Formula, Case, Functional, Average DOS within approximately ±0.2 eV of the Fermi level [states/eV per atom], Spin polarization near the Fermi level [%], Maximum local spin moment [μB], Strain energy E_s [meV atom⁻¹], "Uniaxial stress (+ tensile, − compressive) [GPa]", lab value
Cu3Au-type VPt3, +1% uniaxial strain along [111], LAK, 0.823, 42.83, 1.744, 1.299, 2.860, "unstrained VPt3 (phase not stated): ordered moment 1 μB (for V, 1.7 K, atomically ordered)"